Simulation summary

A (110) slab of Co-Ni-Cu compound CoNi₂Cu₂ (space group I4/mmm) (7.0 Å film) was studied in DFT (PBEsol), where its D(E) averaged from about 0.2 eV below to about 0.2 eV above E_F equals 0.960 states/eV per atom, its DOS spin polarization near E_F equals -64.25 % and its maximum local spin moment equals 1.847 Bohr magnetons. Within DFT-LDA, a (001)-oriented film of InAs (indium arsenide) (about 14 Å thick, with P for the outermost As) is found to have a D(E) averaged from about 0.2 eV below to about 0.2 eV above E_F of 0.634 states/eV per atom. AuInSe₂ (gold indium selenide) (space group R3m) was studied in revTPSS, where its D(E) averaged from about 0.4 eV below to about 0.4 eV above E_F equals 0.197 states/eV per atom. CoCu (space group C2/m) was studied in DFT (PBEsol), where its total magnetic moment per atom equals 0.8 Bohr magnetons per atom. A (11-20) film of LiGaSe2 (about 8 Å thick (on the ordered crystal's own axes), with S for the outermost Se) was studied in DFT (PBEsol), where its IP equals 5.8 eV. A neutral missing O atom (VO) (site 2 of 3) in MgSn₅O₆ (magnesium tin oxide) (space group Cm) (36-atom cell) was studied in PBE+D3(BJ), where its average outward breathing displacement of the defect's nearest neighbours equals -0.027 Å and its largest displacement of a host atom equals 0.118 Å. A two-dimensional crystal of NbMoSe₄ (niobium molybdenum selenide) (space group Cm) (1 layer) was studied in PBE+D3(BJ), where its theoretical energy gap equals 0.0 eV. Within DFT (PBEsol), NbCs₂SbO₆ (space group Fm3̄m) is found to have an average ε_∞ of 5.925, a static refractive index n(0) averaged over directions of 2.434 and a Δn (n_e − n_o) of 0.000. Within HSE06@PBE, MgPbO2 (space group P4/nmm) is found to have a theoretical energy gap of 2.8 eV. Within DFT (PBE), Zn substituting for Al in Ti6InAlC2 (space group P4/mmm) (1 in 4) (remark: doubtful: it includes the strain energy of another functional's geometry) is found to have an energy of substitution of 0.3 eV. Within DFT (PBE), a P-for-Te substitution (PTe) in a sheet of HfTe₂ (hafnium telluride) (1 in 24) (remark: doubtful) is found to have an energy of substitution of 0.4 eV. Within DFT (PBEsol), a neutral missing Mg atom (VMg) in Mg₂Cs₂Br₃I₃ (space group P6̄m2) (30-atom cell) is found to have an average outward breathing displacement of the defect's nearest neighbours of 0.089 Å and a largest displacement of a host atom of 0.470 Å. Nb substituting for Zr in Hf3Zr2N5 (space group C2/m) (1 in 6) was studied in DFT (PBEsol), where its D(E) averaged from about 0.4 eV below to about 0.4 eV above E_F equals 0.325 states/eV per atom. A two-dimensional crystal of ordered GeSe₀.₇₅Te₀.₂₅ was studied in DFT (PBEsol) (remark: doubtful), where its CBM depth below vacuum equals 3.5 eV. Within DFT-LDA, the (11-20) surface of B3PAsSb (space group P3m1) (6.8 Å film) is found to have a CBM depth below vacuum of 5.1 eV. Within DFT (PBE), a Mn-for-Mo substitution (MnMo) in NbMoN₂ (niobium molybdenum nitride) (space group P3̄m1) (1 in 8) is found to have a D(E) averaged from about 0.4 eV below to about 0.4 eV above E_F of 0.361 states/eV per atom, a DOS spin polarization near E_F of 10.33 %, a net spin magnetic moment per cell of 4.205 Bohr magnetons and a maximum local spin moment of 4.022 Bohr magnetons.